Simulation summary

crystal & system & functional & remark & result \\
\hline
hydroxylated α-cristobalite SiO$_{2}$(101) with 4.9 single silanols per nm² & reaction O-SiMe2(NMe2)* + N2O → O-SiMe(NMe2)(OMe)* + N2 (oxidant's insertion; following O-H* + SiMe2(NMe2)2 → O-SiMe2(NMe2)* + HNMe2; the grafted Si is bonded to one O of the surface), 1.63 nm² surface cell & r2SCAN+rVV10 & - & Bader charge of reacting Si (TS) 3.12 e; Bader charge of reacting C (TS) -0.53 e; Bader charge of reacting N (TS) 0.09 e; Bader charge of reacting O (TS) -0.62 e \\
amorphous Si$_{3}$N$_{4}$ film surface with NH$_{2}$ and NH site densities of 4.3 and 4.3 nm⁻², respectively & reaction [C2H3O2]* + MoOF4 → F* + [C2H3O2]MoOF3 at a full inhibitor layer of acetic acid (bound by AcOH + NH2* → C2H3O2* + NH3; 4.3 per nm²), 1.16 nm² supercell & r2SCAN+rVV10 & an unconfirmed saddle; one patch of a glass that a learned potential made; the slab has a lower form & q$_{Bader}$ of the reacting Si atom at the transition state 3.27 e; q$_{Bader}$ of the reacting O atom at the transition state -1.23 e; q$_{Bader}$ of the reacting Mo atom at the transition state 2.82 e; q$_{Bader}$ of the reacting F atom at the transition state -0.88 e \\